First-principles data

When ordered W<sub>0.75</sub>Mo<sub>0.25</sub>STe (P3m1) (under biaxial strain of -3% in the (0001) plane) is calculated with r²SCAN+D3(BJ), the out-of-plane strain ε<sub>⊥</sub> for the (0001) orientation is 1.278 %.
When CdCu<sub>2</sub>SSnTe<sub>3</sub> (Cm) (at 1.5 gigapascals) is calculated with MACE-MPA-0 (machine-learned potential), the lowest zone-center optical phonon frequency (negative if imaginary) is 42.73 cm^-1.
We ran HSE on ordered W<sub>0.75</sub>Mo<sub>0.25</sub>Se<sub>2</sub> (P-6m2) (under biaxial strain of +1.2% in the (0001) plane) and found that its calculated lowest direct bandgap is 1.484 eV.
When 2H-aluminum phosphide is calculated with GGA-PBEsol, the bulk modulus K is 87 GPa. As measured, AlP (F-43m) has a bulk modulus of 95 GPa.
We ran r²SCAN on MgZn2S2Te (Imm2) and found that its heat of formation is -0.97 eV atom⁻¹.
We ran r²SCAN on Nb2CrRu (Fm-3m) (remark: doubtful) and found that its average v<sub>F</sub> is 4.048 10⁵ m/s.
We ran PBEsol on HSE06 bands with spin–orbit coupling on SeTe<sub>2</sub> (R3m) (under biaxial strain of -3% in the (0001) plane) and found that its electron mobility (directional average, 300 K) is 490.4 cm² V⁻¹ s⁻¹, its average in-plane electron mobility at room temperature (strain plane) is 566.2 cm² V⁻¹ s⁻¹, its electron mobility perpendicular to the strained plane at room temperature is 338.8 cm² V⁻¹ s⁻¹, its hole mobility μ<sub>h</sub> at room temperature (averaged over directions) is 45.69 cm² V⁻¹ s⁻¹, its 300 K average hole mobility in the plane of the applied strain is 47.94 cm² V⁻¹ s⁻¹ and its component of the hole mobility tensor normal to the strained plane at room temperature is 41.20 cm² V⁻¹ s⁻¹.
When ordered Cd<sub>0.5</sub>Hg<sub>0.5</sub>S (I-42d) is calculated with r²SCAN, the max. Γ phonon freq. (computed cell) is 281.9 cm^-1.
When beryllium selenide (P4<sub>2</sub>/mnm) ([001] axis strained uniaxially by +1%) is calculated with GGA-PBEsol, the lowest zone-center optical phonon frequency (negative if imaginary) is 36.26 cm^-1, the directionally averaged lattice thermal conductivity κ<sub>L</sub> at room temperature is 38.38 W/mK, the lattice thermal conductivity κ<sub>⊥</sub> (normal to c) at room temperature is 31.35 W/mK, the κ<sub>L</sub>,c(300 K) is 52.45 W/mK and the isotropic average of the lattice thermal conductivity tensor at room temperature in the absence of isotopic disorder is 50.41 W/mK.
We ran MS-B86bl on P<sub>2</sub>Sb<sub>2</sub>TaTi<sub>3</sub> (P3m1) and found that its cell volume per atom is 18.0 Å³ per atom.
We ran SG4 on Bi<sub>2</sub>S<sub>2</sub>Te (I4/mmm) (remark: without LO-TO splitting) and found that its highest optical phonon frequency at Γ is 291 cm^-1.
When Ge<sub>8</sub>PbSi<sub>3</sub> (P3m1) (sheared by +2.25% between the [1-100] and [11-20] axes) is calculated with r²SCAN, the avg. NN distance r<sub>NN</sub> is 2.441 Å, the minimum distance from Si to its nearest neighbors is 2.395 Å and the longest Si bond length in the first coordination shell is 2.575 Å.